DFT results

crystal; symmetry; system; method; remark; result
Ag2SnTe4Zn; I-4; (001) in-plane biaxial strain of +1.5%; PET-OMat-S (machine-learned potential); -; "energy relative to the unstrained cell 1.881 meV/atom; mean in-plane stress, positive in tension 0.592 GPa"
Mg2Cd4S3Se3; Cm; -; hybrid DFT (HSE06); -; mean distance from the Cd site to its 6 nearest neighbours 2.779 Å
ordered In0.75Al0.25As0.75Sb0.25; Pmm2; -; DFT (PBEsol); -; lowest optical phonon at the zone centre (negative if imaginary) 48.23 cm⁻¹
CoF6Pt; R-3; (10-10) in-plane biaxial strain of +0.8%; hybrid DFT (HSE06); without LO-TO splitting; top optical phonon 628 cm⁻¹
Ti2C; P-31m; on the lattice of W2C; WC; -; density of states within about 0.2 eV of the Fermi level 1.071 states/eV per atom
Al2As3Ga; P3m1; (11-20)-plane biaxial strain: +2.4%, cell clamped out of plane; GW (G0W0 from PBEsol); -; calculated band gap 1.43 eV
Cu3Li; Pmm2; -; PET-MAD-S 1.6 (machine-learned potential); without LO-TO splitting; top optical phonon 436 cm⁻¹
YNbSe4; C2/c; +2% biaxial strain in the (010) plane; DFT (r2SCAN); -; lowest optical phonon at the zone centre (negative if imaginary) 59.59 cm⁻¹